Simulation summary

The initial uptake of bis(ethylcyclopentadienyl)ruthenium after the inhibitor acetic acid (100 Pa; a layer with a one-molecule gap in each cell wherever it stays) on bare Ru(0001) against ZrO₂(1̄11) (monoclinic, hydroxylated, 4.5 bridging OH per nm²) (precursor gas at 10 Pa) was studied in transition-state theory on optB88-vdW//r2SCAN+rVV10 (no better than guessing on published processes) (remark: r2SCAN+rVV10 missed its lab check on sticking probabilities; first steps on ideal surfaces, not a film's selectivity; the limits are for a further step that takes 1 s or no time; this approach missed its lab check on selectivity; uptake on Ru(0001) is rough; uptake on ZrO2 may be too low), where its lower limit of log10 of the uptake rate on Ru(0001) over that on ZrO2 (150 °C) equals -9.2 and its upper limit of log10 of the uptake rate on Ru(0001) over that on ZrO2 (150 °C) equals 15.9.